Simulation summary

formula; space group; case; theory; remark; result
Sc2SeTe2; -; 2D slab; PW91; doubtful: it includes the strain energy of another functional's geometry; E_f -1.35 eV atom⁻¹
tetragonal ordered CdSe0.5Te0.5; P-4m2; -; GGA-PBEsol; -; "cell parameter a 4.444 angstrom; unit-cell parameter c 6.249 angstrom; density 5.805 g/cm3; mean nearest-neighbour distance 2.687 angstrom; average distance d_avg from Cd to the 4 nearest atoms 2.717 angstrom"
SnS2; -; 2D slab, 2L, parallel orientation, S eclipsing S; LDA; -; interlayer binding energy Eb of the two sheets 0.083 J/m^2
MoTe2; -; sheet, two layers, turned 180°, Te over Mo; GGA-PBE; -; E_vac − E_CBM 3.85 eV
CsSnClIBr; Pmmm; 1 + 1 superlattice; GGA-PBEsol; -; cell volume per atom 38.4 Å³ per atom
InSe; -; sheet, two layers, turned 180°, Se over In; PBE+D3(BJ); -; ionization energy 5.66 eV
BiSbTe3; -; 2D slab, 2L, parallel orientation, Te eclipsing Te; HSE06@PBE; -; computed bandgap energy 0.99 eV
orthorhombic ordered Mo0.5W0.5B4; Pmmn; 2:2 superlattice; GGA-PBEsol; -; cell volume per atom 8.4 Å³ per atom